Simulation summary

compound & space group & functional & density of states within about 0.4 eV of the Fermi level [states/eV per atom] \\
\hline
beta-MoGe2 & I4/mmm & r²SCAN & 0.201 \\